Computed values

r2SCAN meta-GGA predicts that rhombohedral Ga$_4$HgP$_4$Te (#160) ((0001)-plane biaxial strain: -3.6%, cell clamped out of plane) (remark: without LO-TO splitting) has a highest Γ-point phonon frequency of 395 1/cm.
r2SCAN+SOC predicts that η-Sn$_4$Au (#68) ((010)-plane biaxial strain: -1.6%) (remark: doubtful) has a total energy per atom referenced to zero strain of 4.161 meV/atom.
LAK predicts that tetragonal Au$_2$TiNb$_2$ (#139) (constrained to the Nb$_2$VAu$_2$ lattice) has a calculated energy gap of 0.00 eV.
HSE06 hybrid DFT gives Ag4Ti2SeSTe4 (Cm) a calculated energy gap of 0.87 eV.